Calculated properties

[ωB97M-V//ωB97X-D3(BJ)] dissociation of gaseous Bi(SiH3) into Bi and SiH3 (remark: not checked against measurements): bond dissociation energy at 0 K = 2.07 eV
[PBE0-D3(BJ)//ωB97X-D3(BJ)] the gas-phase dissociation FeS → Fe + S (remark: not checked against measurements): bond dissociation energy at 0 K = 3.38 eV
[r2SCAN-D4//ωB97X-D3(BJ)] gas-phase dissociation InMe(NEtMe) → InMe + NEtMe (remark: not checked against measurements): bond dissociation energy at 0 K = 1.07 eV
[r2SCAN-D4//ωB97X-D3(BJ)] the gas-phase dissociation B(CF3) → B + CF3 (remark: not checked against measurements): bond dissociation energy at 0 K = 3.04 eV
[PBE0-D3(BJ)//ωB97X-D3(BJ)] dissociation of gaseous Ni(CO)3(OH2) into Ni(CO)2(OH2) and CO (remark: not checked against measurements): bond dissociation energy at 0 K = 1.14 eV
[r2SCAN-D4//ωB97X-D3(BJ)] dissociation of gaseous AlH2(OH2) into AlH2 and H2O (remark: not checked against measurements): bond dissociation energy at 0 K = 0.67 eV
[B2GP-PLYP-D3(BJ)//ωB97X-D3(BJ)] gas-phase dissociation SiI(NMe2)2 → SiI(NMe2) + NMe2 (remark: not checked against measurements): bond dissociation energy at 0 K = 2.06 eV
[CCSD(T)//ωB97X-D3(BJ)] gas-phase dissociation ScCl2(OEt) → ScCl(OEt) + Cl (remark: not checked against measurements): bond dissociation energy at 0 K = 5.32 eV
[PBE0-D3(BJ)//ωB97X-D3(BJ)] the gas-phase dissociation InF2Cl → InFCl + F (remark: not checked against measurements): bond dissociation energy at 0 K = 4.25 eV
[B2GP-PLYP-D3(BJ)//ωB97X-D3(BJ)] gas-phase reaction Pd(allyl) → Pd + allyl (remark: not checked against measurements): bond dissociation energy at 0 K = 1.77 eV
[PBE0-D3(BJ)//ωB97X-D3(BJ)] gas-phase dissociation Me2NNH2 → (CH3)2NNH + H, parent molecule: 1,1-dimethylhydrazine (remark: not checked against measurements): bond dissociation energy at 0 K = 3.21 eV
[CCSD(T)//ωB97X-D3(BJ)] dissociation of SiClBr3 into SiClBr2 and Br in the gas phase (remark: not checked against measurements): bond dissociation energy at 0 K = 3.80 eV
[PBE0-D3(BJ)//ωB97X-D3(BJ)] the gas-phase dissociation PHBr → PH + Br (remark: not checked against measurements): bond dissociation energy at 0 K = 2.82 eV
[B2GP-PLYP-D3(BJ)//ωB97X-D3(BJ)] gas-phase dissociation n-C6H14 → nBu + C2H5, parent molecule: hexane (remark: not checked against measurements): bond dissociation energy at 0 K = 3.62 eV
[r2SCAN-D4//ωB97X-D3(BJ)] the gas-phase dissociation SeMe(vinyl) → Se(vinyl) + CH3 (remark: not checked against measurements): bond dissociation energy at 0 K = 2.39 eV
[CCSD(T)//ωB97X-D3(BJ)] reaction ZnI(g) → Zn(g) + I(g) (remark: not checked against measurements): bond dissociation energy at 0 K = 1.01 eV
[CCSD(T)//ωB97X-D3(BJ)] gas-phase dissociation LiMe → Li + CH3 (remark: not checked against measurements): bond dissociation energy at 0 K = 2.03 eV
[PBE0-D3(BJ)//ωB97X-D3(BJ)] the gas-phase dissociation SnF2I → SnFI + F (remark: not checked against measurements): bond dissociation energy at 0 K = 2.93 eV
[r2SCAN-D4//ωB97X-D3(BJ)] the gas-phase dissociation CoI2 → CoI + I (remark: not checked against measurements; includes a large, rough spin-orbit shift): bond dissociation energy at 0 K = 3.10 eV
[B2GP-PLYP-D3(BJ)//ωB97X-D3(BJ)] the gas-phase dissociation ZnMe(NEt2) → ZnMe + NEt2 (remark: not checked against measurements): bond dissociation energy at 0 K = 3.09 eV
[B2GP-PLYP-D3(BJ)//ωB97X-D3(BJ)] dissociation of CrOBr3 into CrOBr2 and Br in the gas phase (remark: not checked against measurements; spin-contaminated): bond dissociation energy at 0 K = 1.50 eV
[B2GP-PLYP-D3(BJ)//ωB97X-D3(BJ)] gas-phase dissociation Zr(iPr)(OMe)3 → Zr(iPr)(OMe)2 + OCH3 (remark: not checked against measurements): bond dissociation energy at 0 K = 5.17 eV
[ωB97M-V//ωB97X-D3(BJ)] dissociation of HfCl2Br into HfClBr and Cl in the gas phase (remark: not checked against measurements; spin-contaminated): bond dissociation energy at 0 K = 5.04 eV
[CCSD(T)//ωB97X-D3(BJ)] gas-phase dissociation Bi(NMe2) → Bi + NMe2 (remark: not checked against measurements; a ground state's spin is unsure): bond dissociation energy at 0 K = 1.46 eV